Na$_{5}$NpO$_{6}$ [C2/m] | r2SCAN | static dielectric constant ε$_{0}$: 11.2
Cs$_{2}$ZrSCl$_{4}$ [P4mm] | r2SCAN | static dielectric constant ε$_{0}$: 12.9